DFT results

WCuBa2O6 in I4/mmm
functional: r²SCAN
shear modulus μ: 64 GPa
modulus of elasticity in tension: 165 GPa